crystal  symmetry  theory  ΔEf [eV/atom]
PtCu4Al2  I4/mmm  r²SCAN  -0.4
LiSrIn4  Cmcm  r²SCAN  -0.4
K2Pb2S3  P2/c  r²SCAN  -0.9
Ba3Cu2S2F4  I4/mmm  optB86b-vdW  -2.7
LiMgPdSn-type MnFeCoSi  -  r²SCAN+rVV10  -0.3
NaGaAs  P4/nmm  r²SCAN  -0.3
TaWO5(ClO2)  P-1  r²SCAN+rVV10  -1.9
La2AgSBr5  Pm  r²SCAN  -1.9
Ba2SrCd2As4  C2/m  r²SCAN+rVV10  -1.1
PbBrF  P4/nmm  HSE06  -1.7
AgSnP2Se6  C2  r²SCAN+rVV10  -0.2
Li5BCH2  P-6m2  r²SCAN  -0.3